Simulation summary

DFT (r2SCAN) run on Au8Sn3 (C2/m) finished: optical reflectivity R at 450 nm = 64 %, optical reflectivity R at 550 nm = 69 %, optical reflectivity R at 633 nm = 71 %, optical reflectivity R at 650 nm = 71 %
r²SCAN+rVV10 run on La4GeSbTe2 (P2/m) finished: minimum La–Ge interatomic distance = 3.09 Å, minimum La–Sb interatomic distance = 3.19 Å, minimum La–Te interatomic distance = 3.26 Å
DFT (r2SCAN) run on CaPtGe2 (Cmcm) finished: interband contribution to ε_2 at 3 eV = 13, interband contribution to ε_2 at 5 eV = 6.8
DFT (r2SCAN) run on YPdSi3 (I4mm) finished: optical dielectric constant (real part, 633 nm) = 0.76, imaginary relative permittivity (2nk) at 633 nm = 23